First-principles data

Cu5O4 (P2/m); r²SCAN+U; maximum local moment m<sub>max</sub> 0.62 Bohr magnetons; spontaneous magnetization 0.00 T; ferromagnetic stabilization energy relative to the lowest competing magnetic order -39 meV per magnetic atom
FeMgNiSe<sub>4</sub>Sn (P2<sub>1</sub>/m, no. 11); r²SCAN+rVV10; maximum local moment m<sub>max</sub> 3.25 Bohr magnetons; ferromagnetic stabilization energy relative to the lowest competing magnetic order -211.9 meV per magnetic atom
Ni<sub>4</sub>P<sub>3</sub>Ti<sub>2</sub> (P-3m1, no. 164); r²SCAN+rVV10 (remark: the magnetic order is undecided); maximum local moment m<sub>max</sub> 0.43 Bohr magnetons; spontaneous magnetization 0.16 T; absolute spin polarisation at the Fermi level 16 %; ferromagnetic stabilization energy relative to the lowest competing magnetic order 4 meV per magnetic atom
HfRu5Cu2 (Pma2); DFT-r2SCAN (remark: the magnetic order is undecided); maximum local moment m<sub>max</sub> 0.47 Bohr magnetons; spontaneous magnetization 0.06 T; absolute spin polarisation at the Fermi level 5 %; ferromagnetic stabilization energy relative to the lowest competing magnetic order 0.0 meV per magnetic atom
BiSbF (P-1); r²SCAN+rVV10 (remark: the magnetic order is undecided); maximum local moment m<sub>max</sub> 0.05 Bohr magnetons; spontaneous magnetization 0.01 T; absolute spin polarisation at the Fermi level 13 %
Bi<sub>2</sub>Co<sub>2</sub>O<sub>5</sub> (Ima2, no. 46); r²SCAN+U+rVV10; maximum local moment m<sub>max</sub> 2.47 Bohr magnetons; spontaneous magnetization 0.00 T; ferromagnetic stabilization energy relative to the lowest competing magnetic order -42 meV per magnetic atom
N<sub>2</sub>Sc<sub>4</sub>Zr (R3m, no. 160); DFT-r2SCAN (remark: the magnetic order is undecided); maximum local moment m<sub>max</sub> 0.39 Bohr magnetons; spontaneous magnetization 0.03 T; absolute spin polarisation at the Fermi level 6 %; ferromagnetic stabilization energy relative to the lowest competing magnetic order -1.1 meV per magnetic atom
AsCoCuO<sub>5</sub> (P2<sub>1</sub>/c, no. 14); r²SCAN+U+rVV10 (remark: the magnetic order is undecided); maximum local moment m<sub>max</sub> 0.62 Bohr magnetons; spontaneous magnetization 0.00 T; ferromagnetic stabilization energy relative to the lowest competing magnetic order -21 meV per magnetic atom
S<sub>5</sub>V<sub>2</sub>Zr (P-1, no. 2); r²SCAN+rVV10 (remark: the magnetic order is undecided); maximum local moment m<sub>max</sub> 1.83 Bohr magnetons; spontaneous magnetization 0.30 T; absolute spin polarisation at the Fermi level 100 %; ferromagnetic stabilization energy relative to the lowest competing magnetic order -1 meV per magnetic atom
NaNbO<sub>6</sub>SrV (I4<sub>1</sub>22, no. 98); DFT-r2SCAN (remark: the magnetic order is undecided); maximum local moment m<sub>max</sub> 0.95 Bohr magnetons; spontaneous magnetization 0.10 T; absolute spin polarisation at the Fermi level 100 %; ferromagnetic stabilization energy relative to the lowest competing magnetic order 3.3 meV per magnetic atom
CaCu<sub>3</sub>O<sub>12</sub>Tc<sub>4</sub> (Im-3, no. 204); r²SCAN+U+rVV10 (remark: the magnetic order is undecided); maximum local moment m<sub>max</sub> 1.47 Bohr magnetons; spontaneous magnetization 0.00 T
Co<sub>2</sub>Zr (P6<sub>3</sub>/mmc, no. 194); DFT-r2SCAN; maximum local moment m<sub>max</sub> 1.63 Bohr magnetons; spontaneous magnetization 0.64 T; absolute spin polarisation at the Fermi level 37 %; ferromagnetic stabilization energy relative to the lowest competing magnetic order 4.1 meV per magnetic atom
Fe<sub>2</sub>Ni<sub>4</sub>O<sub>11</sub> (R3m, no. 160); r²SCAN+U; maximum local moment m<sub>max</sub> 3.85 Bohr magnetons; spontaneous magnetization 0.00 T; ferromagnetic stabilization energy relative to the lowest competing magnetic order -106 meV per magnetic atom
CCaV (P1, no. 1); DFT-r2SCAN (remark: the magnetic order is undecided); maximum local moment m<sub>max</sub> 0.84 Bohr magnetons; spontaneous magnetization 0.01 T; absolute spin polarisation at the Fermi level 0.00 %; ferromagnetic stabilization energy relative to the lowest competing magnetic order 2 meV per magnetic atom
BFeNi (Fmmm, no. 69); DFT-r2SCAN; maximum local moment m<sub>max</sub> 2.33 Bohr magnetons; spontaneous magnetization 1.10 T; absolute spin polarisation at the Fermi level 50 %; ferromagnetic stabilization energy relative to the lowest competing magnetic order 56 meV per magnetic atom
Al<sub>3</sub>Fe<sub>2</sub>Ru (P4/mmm, no. 123); DFT-r2SCAN; maximum local moment m<sub>max</sub> 2.16 Bohr magnetons; spontaneous magnetization 0.00 T; absolute spin polarisation at the Fermi level 0.00 %; ferromagnetic stabilization energy relative to the lowest competing magnetic order -67 meV per magnetic atom
K<sub>4</sub>Nb<sub>5</sub>O<sub>36</sub>Sr<sub>8</sub>V<sub>7</sub> (I-4m2, no. 119); DFT-r2SCAN; maximum local moment m<sub>max</sub> 1.19 Bohr magnetons; spontaneous magnetization 0.00 T; ferromagnetic stabilization energy relative to the lowest competing magnetic order -16 meV per magnetic atom
CrIrSi<sub>2</sub> (Pm-3m, no. 221); DFT-r2SCAN; maximum local moment m<sub>max</sub> 1.47 Bohr magnetons; spontaneous magnetization 0.00 T; absolute spin polarisation at the Fermi level 0.00 %; ferromagnetic stabilization energy relative to the lowest competing magnetic order -25 meV per magnetic atom
CuRu2OI6 (P2/m); r²SCAN+rVV10 (remark: the magnetic order is undecided); maximum local moment m<sub>max</sub> 0.59 Bohr magnetons; spontaneous magnetization 0.00 T; absolute spin polarisation at the Fermi level 2 %
CrSi2O5 (C2/m); r²SCAN+U+rVV10; maximum local moment m<sub>max</sub> 2.90 Bohr magnetons; spontaneous magnetization 0.00 T; ferromagnetic stabilization energy relative to the lowest competing magnetic order -164 meV per magnetic atom
LaMn<sub>2</sub> (P4/nmm, no. 129); r²SCAN+rVV10; maximum local moment m<sub>max</sub> 3.75 Bohr magnetons; spontaneous magnetization 0.10 T; absolute spin polarisation at the Fermi level 20 %; ferromagnetic stabilization energy relative to the lowest competing magnetic order -118 meV per magnetic atom
Ni2O(SO4)2·9H2O (P1); r²SCAN+rVV10 (remark: the magnetic order is undecided); maximum local moment m<sub>max</sub> 1.93 Bohr magnetons; spontaneous magnetization 0.21 T; ferromagnetic stabilization energy relative to the lowest competing magnetic order -1 meV per magnetic atom
CaNiSc<sub>2</sub> (P2<sub>1</sub>/m, no. 11); DFT-r2SCAN (remark: the magnetic order is undecided); maximum local moment m<sub>max</sub> 0.08 Bohr magnetons; spontaneous magnetization 0.01 T; absolute spin polarisation at the Fermi level 4 %
Ba2MnF7 (C2/m); r²SCAN+U; maximum local moment m<sub>max</sub> 3.27 Bohr magnetons; spontaneous magnetization 0.00 T; ferromagnetic stabilization energy relative to the lowest competing magnetic order -40 meV per magnetic atom
AsMnRu (P-62m, no. 189); DFT-r2SCAN; maximum local moment m<sub>max</sub> 3.90 Bohr magnetons; absolute spin polarisation at the Fermi level 50 %; ferromagnetic stabilization energy relative to the lowest competing magnetic order 37 meV per magnetic atom
Lu4Co4Tl3Ga (Pmm2); DFT-PBEsol (remark: the magnetic order is undecided); maximum local moment m<sub>max</sub> 1.25 Bohr magnetons; spontaneous magnetization 0.00 T; absolute spin polarisation at the Fermi level 0.00 %; ferromagnetic stabilization energy relative to the lowest competing magnetic order -1 meV per magnetic atom
SrRu2Si (Pnma); DFT-r2SCAN; maximum local moment m<sub>max</sub> 0.80 Bohr magnetons; spontaneous magnetization 0.00 T; absolute spin polarisation at the Fermi level 0.00 %; ferromagnetic stabilization energy relative to the lowest competing magnetic order -6 meV per magnetic atom
N<sub>3</sub>ScVY (P3m1, no. 156); DFT-r2SCAN; maximum local moment m<sub>max</sub> 1.27 Bohr magnetons; spontaneous magnetization 0.00 T; absolute spin polarisation at the Fermi level 0.00 %; ferromagnetic stabilization energy relative to the lowest competing magnetic order -84 meV per magnetic atom
Ca3ZnCoO6 (Cmcm); r²SCAN+U; maximum local moment m<sub>max</sub> 2.19 Bohr magnetons; spontaneous magnetization 0.00 T; ferromagnetic stabilization energy relative to the lowest competing magnetic order -9 meV per magnetic atom
Cr<sub>3</sub>Pt<sub>3</sub>Te<sub>4</sub> (Cmmm, no. 65); DFT-r2SCAN; maximum local moment m<sub>max</sub> 3.84 Bohr magnetons; spontaneous magnetization 0.26 T; absolute spin polarisation at the Fermi level 1 %; ferromagnetic stabilization energy relative to the lowest competing magnetic order -234 meV per magnetic atom
Ag<sub>2</sub>As<sub>4</sub>Fe<sub>3</sub>Hf (P2<sub>1</sub>/m, no. 11); r²SCAN+rVV10; maximum local moment m<sub>max</sub> 2.90 Bohr magnetons; spontaneous magnetization 0.10 T; absolute spin polarisation at the Fermi level 4 %; ferromagnetic stabilization energy relative to the lowest competing magnetic order -56 meV per magnetic atom
Cr(BF4)F (C2/c); r²SCAN+U (remark: the magnetic order is undecided); maximum local moment m<sub>max</sub> 3.10 Bohr magnetons; spontaneous magnetization 0.49 T; ferromagnetic stabilization energy relative to the lowest competing magnetic order 0.0 meV per magnetic atom